DFT results

DFT-r2SCAN run on HfSnGe3SiN8 (Pm) (remark: doubtful: it includes the strain energy of another functional's geometry) finished: energy of mixing from Sn2Ge3SiN8 and Hf2Ge3SiN8 in the Pm structure = 2.564 meV/atom